First-principles data

At the DFT-r2SCAN level, Pd at the Σ9 symmetric tilt boundary with GB plane (114) and tilt axis [1-10] in bcc Mo (one Mo atom replaced by solute per 0.84 nm² of GB, 2.1 Å from the boundary plane) (remark: this method missed its lab check) shows an E_seg relative to a substitutional site in bulk Mo (negative if bound) of -0.69 eV.